With DFT-LDA, we obtain for monoclinic Si5C3SnGe [#8] (remark: doubtful: the cell and its end members may not have kept one structure) an energy relative to the composition-weighted average of Si5C3Ge2 and Si5C3Sn2 in their Cm forms of 36.28 meV/atom.